We ran PBE on rutile TiO$_2$ [P4$_2$/mnm] (uniaxially strained by -2.4% along [001], zero transverse strain) (remark: doubtful) and found that its electron effective mass is 0.82 mₑ. In the lab, unstrained TiO2 (anatase, I41/amd) shows an electron mass of 1 m_e (single crystal).